compound  system  method  remark  result
amorphous Ga2O3  metal with a share of the trapped electrons at interstitial H (charge -1; with two electrons trapped on metals)  r2SCAN ΔSCF  not checked against measurements; a learned potential made the glass; some sites may ionize in a larger cell; most sites include a lasting rearrangement of the glass  scatter (1σ) of the core-level Ga 2p binding-energy shift (over 60 sites where that is Ga) 0.33 eV
amorphous In-Ga-Zn-O (In:Ga:Zn = 1:3:6)  nearest metal to an H on metal at interstitial H (charge -1)  HSE06 ΔSCF on r2SCAN geometries  not checked against measurements; a learned potential made the glass; some sites include a lasting rearrangement of the glass; most sites probably have a lower form  scatter (1σ) of the core-level Ga 2p binding-energy shift (over 8 sites where that is Ga) 0.25 eV; scatter (1σ) of the core-level Zn 2p binding-energy shift (over 23 sites where that is Zn) 0.29 eV